First-principles data

Q: What does DFT (r2SCAN) give for S substituting for N in beta-TaNO (space group P21/c) (25% S)?
A: The a-axis lattice constant is 5.181 Å, the b lattice parameter is 5.185 Å, the c-axis lattice parameter is 5.469 Å, the average distance from the dopant site to its 4 nearest neighbors is 2.431 Å and the ΔV/V (per-atom volumes) is 10.52 %.

In the lab, bulk SbO2 (phase not stated) shows an optical gap of 2.95 eV (UV spectroscopy).
Task: estimate the r2SCAN+rVV10 result for the (001) surface of beta-SbO2 (space group C2/c) (9.2 Å film).
Answer: calculated energy band gap 0.00 eV

Task: estimate the DFT (PBE) result for the tetragonal WGeSi(110) surface (space group No. 107) (11.5 Å thick layer).
Answer: electron work function 4.31 eV

Q: What does SevenNet-0 (machine-learned potential) give for a neutral missing Si atom (V$_\text{Si}$) (next to 3 Mo, 5 Si and 2 W) in orthorhombic W$_2$MoSi$_6$ (space group No. 21) (36-atom cell, μ$_i$ = μ$_i$(pure element))?
A: The E$_{form}$ is 0.53 eV.

Task: estimate the SevenNet-0 (machine-learned potential) result for substitutional F on the O site (F$_\text{O}$) (3-fold site) in orthorhombic ZrGeO$_4$ (space group No. 22) ((110) biaxial strain ε$_∥$ = +1.5% (ordered-cell indexing), 1 of 20 sublattice sites).
Answer: energy of substitution -0.88 eV

Q: What does MACE-MPA-0 (machine-learned potential) give for a neutral O interstitial in MgZnO2 (space group R3m) (28-atom cell, from the pure elements)?
A: The E$_{form}$ is 1.17 eV.

Q: What does DFT (PBE) give for GaAlP2 (space group P3m1)?
A: The a-axis lattice constant is 3.884 Å, the c-axis lattice parameter is 6.388 Å, the crystallographic density D$_x$ is 3.157 g/cm^3, the average nearest-neighbor distance is 2.381 Å and the separation of the closest pair of atoms is 2.378 Å.

Q: What does DFT-LDA give for a sheet of MoSe$_2$?
A: The calculated width of the largest electronic gap close to E$_F$ is 1.455 eV and the calculated HOMO-LUMO energy gap ΔE$_{HL}$ is 1.455 eV.

Task: estimate the PET-OMat-S (machine-learned potential) result for monoclinic Be$_2$Ge$_2$As$_3$P (space group No. 6).
Answer: formation energy per atom -0.15 eV/atom

Q: What does DFT (PBEsol) give for the trigonal MnFeTe$_2$(11-20) surface (space group No. 164) (6.1 Å thick layer) (remark: doubtful)?
A: The DOS near E$_F$ (about ±0.2 eV) is 0.662 states/eV per atom and the near-E$_F$ spin polarization is -17.35 %.

Q: What does PET-OMat-S+D3(BJ) (machine-learned potential) give for the orthorhombic CsRbSiBrI$_5$(010) surface (space group No. 44) (11.9 Å thick layer)?
A: The surface energy per unit area is 0.17 J m-2.

Q: What does WC give for SnSi2GeO8 (space group P1) (remark: doubtful: it includes the strain energy of another functional's geometry)?
A: The formation energy per atom is -2.11 eV/atom.

Q: What does DFT (PBE) give for substitutional Pb on the Ga site (Pb$_\text{Ga}$) in a sheet of InGaSe$_2$ (substitution level 1/9) (remark: doubtful)?
A: The cell spin magnetic moment is 0.497 μB and the highest spin magnetic moment among all atomic sites is 0.098 μB.

Task: estimate the DFT (r2SCAN) result for hexagonal ThRh$_2$ (space group No. 194).
Answer: DOS near E$_F$ (about ±0.2 eV) 0.251 states/eV per atom

Task: estimate the PET-MAD-S 1.6+D3(BJ) (machine-learned potential) result for monoclinic In$_2$Ga$_3$AlAs$_6$ (space group No. 5).
Answer: average volume per atom 24.2 Å^3/atom

Q: What does DFT (PBE) give for substitutional F on the O site (F$_\text{O}$) in delafossite AuAlO$_2$ (space group No. 166) (substitution level 1/14)?
A: The calculated HOMO-LUMO energy gap ΔE$_{HL}$ is 0.000 eV.

Task: estimate the DFT-LDA result for orthorhombic Si$_5$C$_2$Ge$_3$ (space group No. 44).
Answer: DOS near E$_F$ (about ±0.2 eV) 0.099 states/eV per atom

Task: estimate the r2SCAN+rVV10 result for a neutral B self-interstitial (B$_\text{i}$) in hexagonal BN (space group No. 187) (36-atom supercell, B-rich conditions).
Answer: E$_{form}$ 6.27 eV

Task: estimate the DFT (PBE) result for a neutral Sn-on-Te antisite defect (Sn$_\text{Te}$) in a sheet of SnPtTeSSe$_2$ (36-atom cell, μ$_i$ = μ$_i$(pure element)) (remark: doubtful: it includes the strain energy of another functional's geometry).
Answer: E$_{form}$ 0.96 eV

Q: What does DFT (PBE) give for substitutional As on the O site (As$_\text{O}$) (4-fold site) in hexagonal La$_2$O$_3$ (substitution level 1/18)?
A: The energy of substitution is 7.54 eV.

Task: estimate the PET-MAD-S 1.6 (machine-learned potential) result for a neutral missing Sr atom (V$_\text{Sr}$) in cubic KSrNbPO$_6$ (space group No. 216) (40-atom cell, μ$_i$ = μ$_i$(pure element)).
Answer: E$_{form}$ 1.91 eV

Task: estimate the DFT (PBE) result for a neutral missing Ti atom (V$_\text{Ti}$) (site 2 of 2) in orthorhombic ZrTi$_3$O$_8$ (space group No. 21) (36-atom supercell) (remark: doubtful: the run may have ended in a false, metastable or unconverged electronic or spin state).
Answer: cell spin magnetic moment 2 μB and highest spin magnetic moment among all atomic sites 0.877 μB

Q: What does DFT-LDA give for the tetragonal GeSiO$_4$(110) surface (space group No. 109) (6.5 Å thick layer)?
A: The CBM depth below vacuum is 5.85 eV.

Task: estimate the DFT (PBE) result for the (010) surface of Ta2NbC3 (space group Immm) (4.5 Å film).
Answer: average nearest-neighbor distance 2.153 Å, z$_{max}$ − z$_{min}$ of the slab's atomic positions 2.298 Å and separation of the closest pair of atoms 2.136 Å